We ran r2SCAN+rVV10 on a C atom (bonded to 3 H and Al; one of 2 alike) of intact adsorbed AlMe2(OiPr) on amorphous SiO2 with 4.1 OH per nm² (coverage 0.69 per nm²) (remark: one small patch, and a learned potential made the glass; the surface is metastable, as it has a lower form; at best metastable, as a reacted form is lower) and found that its shortest C–H bond is 1.09 Å, its maximum C–H bond length is 1.10 Å, its bond distance R(C–Al) is 1.95 Å and its height h above the top non-H atom of the adsorbate-free slab is 0.9 Å.
We ran r2SCAN+rVV10 on a C atom (bonded to 3 H and N; one of 6 alike) of intact adsorbed HfCp(NMe2)3 on hydroxylated monoclinic HfO2(-111), with 2.3 terminal OH and 2.3 bridging OH per nm² (coverage 0.76 per nm²) and found that its shortest C–H bond is 1.09 Å, its maximum C–H bond length is 1.11 Å, its bond distance R(C–N) is 1.49 Å and its height h above the top non-H atom of the adsorbate-free slab is 1.1 Å.
We ran r2SCAN+rVV10 on a C atom (bonded to 3 H and Si; C-Si 1.86 Å; one of 2 alike) of intact adsorbed SiHMe3 on adsorbate-free Ru (0001) facet (surface concentration Γ = 0.99 nm⁻²) (remark: at best metastable, as a reacted form is lower) and found that its shortest C–H bond is 1.09 Å, its maximum C–H bond length is 1.10 Å and its height h above the top non-H atom of the adsorbate-free slab is 4.1 Å.
When a C atom (in C6H16HfN2; bonded to 3 H and C; one of 2 alike) of the adsorbed product of the step O-H* + O-Hf(NEtMe)3* → (O)2Hf(NEtMe)2* + HNEtMe (earlier: Hf(NEtMe)4 binds at O-H and loses NEtMe as HNEtMe) on hydroxylated α-Al2O3(0001) (15.3 bridging OH/nm²) (surface concentration Γ = 0.73 nm⁻²) is calculated with r2SCAN+rVV10 (remark: the product may have lower forms), the shortest C–H bond is 1.09 Å, the maximum C–H bond length is 1.10 Å, the length of the C–C bond is 1.52 Å and the height h above the top non-H atom of the adsorbate-free slab is 3.1 Å.
When a C atom (bonded to 3 H and C) of intact adsorbed acetic acid on adsorbate-free Ir (111) facet (surface concentration Γ = 0.98 nm⁻²) is calculated with r2SCAN+rVV10, the shortest C–H bond is 1.08 Å, the maximum C–H bond length is 1.09 Å, the length of the C–C bond is 1.49 Å and the height h above the top non-H atom of the adsorbate-free slab is 4.5 Å.
When a C atom (in C6H18N3Sn; bonded to 3 H and N; C-N 1.44 Å; one of 5 alike) of reacted Sn(NMe2)4 (split into C6H18N3Sn (on Al and Ru) and C2H6N (on Al and Ru)) on bare RuAl (110) substrate (surface concentration Γ = 1.00 nm⁻²) is calculated with r2SCAN+rVV10 (remark: other products may be lower), the shortest C–H bond is 1.10 Å, the maximum C–H bond length is 1.11 Å and the height h above the top non-H atom of the adsorbate-free slab is 3.4 Å.
We ran r2SCAN+rVV10 on a C atom (bonded to 3 H and C; 0.9 Å above the adsorbate-free surface's top heavy atom) of intact adsorbed Si(OEt)4 on bare amorphous InGaZnO4 (coverage 0.86 per nm²) (remark: one small patch, and a learned potential made the glass; at best metastable, as a reacted form is lower) and found that its shortest C–H bond is 1.09 Å, its maximum C–H bond length is 1.10 Å and its length of the C–C bond is 1.51 Å.
When a C atom (bonded to 2 H, O and C; C-O 1.44 Å, C-C 1.51 Å; one of 3 alike) of intact adsorbed Si(OEt)4 on clean Si(100)-p(2×2) with buckled dimers (surface concentration Γ = 0.85 nm⁻²) is calculated with r2SCAN+rVV10 (remark: at best metastable, as a reacted form is lower), the shortest C–H bond is 1.09 Å, the maximum C–H bond length is 1.10 Å and the height h above the top non-H atom of the adsorbate-free slab is 3.4 Å.